First-principles data

The initial uptake of HfCl4 after the inhibitor butylphosphonic acid (100 Pa; a full layer wherever it stays) on clean Cu(111) compared with amorphous Ta2O5 with an OH density of 4.7 nm⁻² (precursor partial pressure 10 Pa) was studied in transition-state theory on optB88-vdW//r²SCAN+rVV10 (no better than guessing on published processes) (remark: r2SCAN+rVV10 missed its lab check on sticking probabilities; first steps on ideal surfaces, not a film's selectivity; one patch of a glass that a learned potential made; the limits are for a further step that takes 1 s or no time; the slab has a lower form; this approach missed its lab check on selectivity; uptake on Cu(111) is rough; uptake on Ta2O5 may be too low), where its lower limit of log10 of the uptake rate on Cu(111) over that on Ta2O5 (150 °C) equals -7.7, its lower limit of log10 of the uptake rate on Cu(111) over that on Ta2O5 (250 °C) equals -8.5, its lower limit of log10 of the uptake rate on Cu(111) over that on Ta2O5 (350 °C) equals -9.0, its upper limit of log10 of the uptake rate on Cu(111) over that on Ta2O5 (150 °C) equals -1.9, its upper limit of log10 of the uptake rate on Cu(111) over that on Ta2O5 (250 °C) equals -1.3 and its upper limit of log10 of the uptake rate on Cu(111) over that on Ta2O5 (350 °C) equals -0.8.